crystal & space group & method & atomic volume [Å³ per atom] \\
\hline
rhombohedral Pb$_{2}$SeSn$_{2}$Te$_{3}$ & R$\bar{3}$m, No. 166 & PET-OMat-S (machine-learned potential) & 32.8 \\